First-principles data

| formula | theory | C13 [GPa] | C33 [GPa] | C44 [GPa] | Poisson's ratio νH in the Hill approximation |
|---|---|---|---|---|---|
| 1T-VS2 | rev-vdW-DF2 | 17.19 | 48.03 | 19.55 | 0.200 |